Computed values

Formula, Symmetry, Case, observed, Method, Result
tetragonal Mg4CuTl, #97, -, -, r²SCAN, lowest zone-centre optic mode frequency (negative when imaginary) 76.30 cm⁻¹
Hg6Se4TeS, Cm, -, -, Stillinger-Weber (force field), bulk modulus 52 GPa
α-AlF3, #167, -, "formation enthalpy -1510.4 kJ/mol (single crystal, 298.15 K, fluorine combustion calorimetry)", LDA, formation energy -3.8 eV per atom
tetragonal RbInF2Cl2, #123, -, -, PET-MAD-S 1.6 (machine-learned potential), C44 11.87 GPa; Hill-averaged Poisson ratio 0.299; isotropic aggregate VP 4.522 km/s; vt (polycrystal) 2.420 km/s; Debye temperature (elastic) 278.2 K
L12 TaRh3, #221, uniaxially strained by +2.4% along [001], -, HSE06, theoretical E_gap 0.0 eV
orthorhombic Ru2PtAl3, #65, P = 4.5 GPa, -, SCAN, average volume per atom 13 Å^3/atom
Al8PAs5Sb2, R3m, -, -, r²SCAN, conduction-band effective mass 0.35 mₑ
monoclinic Ba2LuWO6, #12, -, -, r2SCAN+D3(BJ)-ATM, formation energy -3.2 eV per atom
orthorhombic V5Al, #65, P = 5 GPa, -, HISS, lowest zone-centre optic mode frequency (negative when imaginary) 160.3 cm⁻¹
rhombohedral Cu4Ni2Sn3Sb3, #155, biaxially strained by +2% in the (11-20) plane, -, r²SCAN, lowest zone-centre optic mode frequency (negative when imaginary) 75.00 cm⁻¹
tetragonal Ti2TaNbC4, #99, -, -, PBEsol, density of states within about 0.2 eV of the Fermi energy 0.267 states/eV per atom; GH 217.8 GPa; VRH-averaged elastic modulus E 525.8 GPa; C11 586.8 GPa; C12 201.4 GPa; C13 117.9 GPa
monoclinic MgCdHgTe3, #8, -, -, PBEsol, hole effective mass (harmonic mean over directions) 0.166 mₑ; GH 13.07 GPa; VRH-averaged elastic modulus E 35.31 GPa; Hill-averaged Poisson ratio 0.351; isotropic aggregate VP 3.115 km/s
cubic CrAg3S4, #215, -, -, TASK, theoretical E_gap 0.0 eV
tetragonal ordered MgS0.5Te0.5, #122, -, -, r²SCAN, relative energy E_rel (reference: P3m1 structure) -35.41 meV atom⁻¹
ScAlN2, R3m, at 12 GPa, -, LDA, theoretical Eg (direct) 3.184 eV
ZrSc2Pt3Pd3In3, Imm2, -, -, PBEsol, average volume per atom 17 Å^3/atom
Ba2AuIn3, Cm, -, -, HISS+SOC, theoretical E_gap 0.0 eV
TiRuAl, P-62m, -, -, r²SCAN, average volume per atom 15 Å^3/atom
chalcopyrite CuBSe2, -, biaxially strained by +0.5% in the (001) plane, -, r²SCAN, strain perpendicular to the (001) plane -0.535 %
orthorhombic MgGaPO, #29, -, -, MACE-MPA-0 (machine-learned potential), lowest zone-centre optic mode frequency (negative when imaginary) 76.01 cm⁻¹
monoclinic YSc2In3Se6, #12, -, -, SevenNet-0 (machine-learned potential), bulk modulus 40 GPa
orthorhombic In3Al2P4Sb, #44, -, -, HISS+SOC, conduction-band effective mass 0.18 mₑ
hexagonal LiCaP, #194, -, -, TPSS, formation energy -1.1 eV per atom
tetragonal ordered Ta2.5Nb0.5Si, #115, -, -, HSE06, density of states within about 0.4 eV of the Fermi energy 0.756 states/eV per atom; largest normal-mode wavenumber at the simulation cell's Brillouin-zone center 267.6 cm⁻¹
orthorhombic GaAl2Sb3, #36, -, -, PET-MAD-S 1.6 (machine-learned potential), formation energy -0.2 eV per atom
tetragonal Co2NiMgN, #123, -, -, WC, density of states within about 0.2 eV of the Fermi energy 0.916 states/eV per atom; spin polarisation in the vicinity of the Fermi level -34.67 %; largest local spin magnetic moment μ_spin 0.944 μ_B
orthorhombic La2RuGe, #38, -, -, optB88-vdW, average volume per atom 25 Å^3/atom
zincblende ZnS, -, under +4.5% shear between [110] and [001], -, r²SCAN, strain energy per atom 6.225 meV atom⁻¹; shearing stress (τ) 2.297 GPa
tetragonal Al3NAs2, #119, uniaxially strained by +1.5% along [110], -, AM05, average volume per atom 18 Å^3/atom
tetragonal ReNCl4, #79, P = 6 GPa, -, r2SCAN+rVV10, volumetric strain -16.60 %
tetragonal Zr5Hg, #123, -, -, HSE06, theoretical E_gap 0.0 eV
trigonal LiTlTiF6, #149, -, -, r2SCAN+rVV10, formation energy -3.2 eV per atom